Calculated properties

Within r2SCAN+U, FrMgNiF₆ (space group Imma) is found to have an electron DOS effective mass of 6.7 m_e, an effective density of states in the conduction band at room temperature of 4.3e+20 cm^-3, a separation between the lowest conduction band and the next one of the same spin of 0.11 eV, a m_h* of 11 m_e, a hole density-of-states effective mass of 8.3 m_e and a valence band effective density of states N_v at room temperature of 6e+20 cm^-3. Within DFT (r2SCAN), Nb₁₂AuSn₃ (space group Pmmm) is found to have a Nb 4d orbital occupancy per atom of 4.3, a normalized first moment of the occupied Nb 4d projected density of states about E_F of -1.87 eV, an Au 5d orbital occupancy per atom of 9.4, a normalized first moment of the occupied Au 5d projected density of states about E_F of -5.63 eV, a Sn 5s orbital occupancy per atom of 1.2 and a normalized first moment of the occupied Sn 5s projected density of states about E_F of -8.43 eV. Within hybrid DFT (HSE06), TlNbO(P₂O₇) (space group P2₁/c) is found to have a calculated bandgap energy of 4.14 eV. Within hybrid DFT (HSE06), Sc2OCl2 (space group C2/m) is found to have a calculated minimum direct band gap of 0.61 eV. Sr3Ga2Ge2 (space group Immm) was studied in DFT (r2SCAN), where its average Bader volume per Sr atom equals 21.5 Å³, its average Bader volume per Ga atom equals 25.6 Å³ and its average Bader volume per Ge atom equals 38.2 Å³. Within r2SCAN+rVV10, Ba₂Rh₃Bi₄ (space group Fmmm) is found to have a g(E_F) of 0.49 per eV per atom. Within DFT (r2SCAN), Ir2SnGe (space group Pmmn) is found to have a calculated band gap with SOC of 0.00 eV. La₂Zr₃Sn₄ (space group P2₁/c) was studied in DFT (r2SCAN), where its zz component of the La electric-field-gradient tensor in its principal axis system equals 4.94 ×10²¹ V/m², its electric field gradient asymmetry η at the lanthanum nucleus equals 0.54, its magnitude of e²qQ/h at the La site equals 24.6 MHz and its La NQR frequency ν_NQR (highest line) equals 5.12 MHz.